First-principles data

Q: What does HSE give for Li₂AlNbO₄ (space group P6₃/mmc)?
A: The computed band gap is 2.8 eV.

Task: estimate the r²SCAN result for NbPtAl (space group F-43m).
Answer: E_form -0.8 eV per atom

Task: estimate the r²SCAN result for lead sulphide (PbS) (space group P6̄m2).
Answer: mass per unit volume 7.41 g/cm³, formation energy with respect to competing phases 51 meV atom⁻¹ and atomization energy per atom 3.49 eV per atom
Experiment gives PbS (Fm-3m) a cohesive energy of 2.97 eV per atom. Experiment gives PbS (cubic, Fm-3m) a density of 7.5 g/cm³.

Task: estimate the r²SCAN result for Lu₂Mg₃Pb₃ (space group P6₃/mcm).
Answer: mass per unit volume 8.13 g/cm³, formation energy with respect to competing phases 46 meV atom⁻¹, atomization energy per atom 3.10 eV per atom and density of states at the Fermi energy 0.15 per eV per atom

Task: estimate the r²SCAN result for Mg2CoNiIr2 (space group Ama2).
Answer: computed band gap 0.0 eV

Q: What does r²SCAN give for MgRu8Ga23 (space group C2/m)?
A: The G is 60 GPa and the Young's modulus is 154 GPa.

Q: What does HSE give for NdTaO4 (space group P21/c) (remark: 4f levels left out)?
A: The computed band gap is 5.2 eV.

Task: estimate the r²SCAN result for Co4Ge3As (space group Pm).
Answer: maximum magnetic moment on an individual atom 0.91 μB, saturation magnetisation μ_0M_s 0.00 T and magnitude of the spin polarization at the Fermi level 0.00 %

Task: estimate the r²SCAN result for the (303̄1) face of SrPt₃Al₂ (space group P6/mmm).
Answer: vacuum work function 3.9 eV

Task: estimate the r²SCAN result for the (100) surface of CaCdBe(SO4)F4 (space group Amm2).
Answer: surface energy per unit area 0.4 J/m^2

Q: What does HSE give for Ba₄Bi₂O (space group I4mm)?
A: The computed band gap is 1.1 eV.

Q: What does r²SCAN give for HgCd₂ZnO₄ (space group Pc)?
A: The net magnetic moment μ is 0.0 μ_B/atom.

Q: What does r²SCAN give for Pt₃Hg₂Ga (space group P6/mmm)?
A: The bulk elastic modulus is 132 GPa.

Task: estimate the r²SCAN result for the (210) face of Ti₇Pt₆Cu₃N₃ (space group Pm3̄m).
Answer: surface energy per unit area 2.2 J/m^2

Q: What does r²SCAN give for ordered Zr₀.₅Ti₀.₅Ni₃ (space group P6₃/mmc)?
A: The net magnetic moment μ is 0.0 μ_B/atom.

Q: What does r2SCAN+rVV10 give for Pb₂Bi₂O₄Te (space group I4/mmm) (orbitals: Bi O Pb Te)?
A: The computed ΔE (lowest direct gap − fundamental gap, free-standing 1L) is 1.06 eV, the depth of the highest occupied state below the vacuum level in an isolated layer is 2.91 eV, the vacuum potential step across an isolated monolayer is 0.00 eV, the computed band gap shift of the free-standing single layer relative to the bulk is 0.39 eV and the areal magnetization of an isolated monolayer is 0 μB per nm².